DFT results

Calculations on the neutral Ga vacancy (V(Ga)) (next to 3 Ru and 6 Sc) in intermetallic ScRuGa in No. 189 (relative to the pure elements, supercell of 27 atoms) with r2SCAN yield an E_f of 2.16 eV.

With PBEsol, we obtain for the neutral Se vacancy (V(Se)) (4-fold site) in Sn3TeSe3 in No. 11 (relative to the pure elements, supercell of 28 atoms) an E_f of 1.00 eV.

Calculations on the neutral Al vacancy (V(Al)) (14-fold site) in intermetallic RuRh2Al3 in No. 123 (relative to the pure elements, supercell of 24 atoms) with PET-OMat-S (machine-learned potential) yield an E_f of 3.89 eV.

Calculations on a neutral S vacancy (site 2 of 6) in TaWS3Se in Pm (24-atom cell, from the pure elements) with HSE06+D3(BJ) (remark: doubtful: it includes the strain energy of another functional's geometry) yield an E_f of 3.57 eV.